formula, symmetry, system, method, remark, result
MgGeO3, C2/m, -, PET-MAD-S 1.6 (machine-learned potential), -, lowest optical phonon at the zone centre (negative if imaginary) 108.1 cm⁻¹; mean lattice thermal conductivity at 300 K 21.01 W/(m K); mean lattice thermal conductivity at 300 K with a single isotope of each element 21.86 W/(m K)
tetragonal CuFeSe2 (copper iron selenide), "P-4m2, #115", -, rVV10, not the ground state, density of states within about 0.2 eV of the Fermi level 0.929 states/eV per atom; mean Fermi velocity 2.191 10⁵ m/s; spin polarisation near the Fermi level -30.59 %; shear modulus (Hill average) 15.57 GPa; Young's modulus (Hill average) 39.20 GPa; elastic constant C11 64.55 GPa
K3RbAu2P2, Pm, -, PBEsol, -, volume 28.1 Å³/atom
EuMn2Sb2, P-3m1, -, PET-OMat-S (machine-learned potential), not the ground state, volume 27.4 Å³/atom
hexagonal GaBNAs, "P-6m2, #187", under 1 GPa, LDA, -, computed band gap 0.00 eV
trigonal RhAgCs2Cl6, "P-3m1, #164", -, DD-RSH-CAM, -, computed smallest direct gap 5.191 eV
orthorhombic AgNa2F3, "Immm, #71", -, SevenNet-l3i5+D3(BJ) (machine-learned potential), -, bulk modulus 53 GPa
trigonal PbLaKF6, "P3, #143", -, PBEsol, -, formation energy -3.27 eV/atom
tetragonal NbVC2, "I41/amd, #141", -, PET-OMat-S (machine-learned potential), -, elastic constant C44 148.1 GPa; Poisson's ratio (Hill average) 0.250; longitudinal speed of sound in a polycrystal 8.736 km/s; transverse speed of sound in a polycrystal 5.041 km/s; elastic Debye temperature 765.1 K
hexagonal ZnNaP, "P63/mmc, #194", -, PBEsol, -, bulk modulus 45 GPa
AgCu2AsS4, I-42m, -, MACE-MPA-0 (machine-learned potential), -, bulk modulus 56 GPa
tetragonal InCuZrHf, "I4/mmm, #139", under 15 GPa, r2SCAN, -, volume 17.3 Å³/atom
monoclinic ZnCd3Se3Te, "Cm, #8", under 3 GPa, PBEsol, -, volume 26.6 Å³/atom
rhombohedral Ni3CoRhNb, "R3m, #160", -, r2SCAN, not the ground state, volume 12.1 Å³/atom
rhombohedral Al3Ga2P5, "R3m, #160", under 2 GPa, Hartree-Fock, -, computed band gap 7.63 eV
orthorhombic Ga2Al2SbAs3, "Pmm2, #25", -, MACE-MPA-0+D3(BJ) (machine-learned potential), -, lowest optical phonon at the zone centre (negative if imaginary) 57.58 cm⁻¹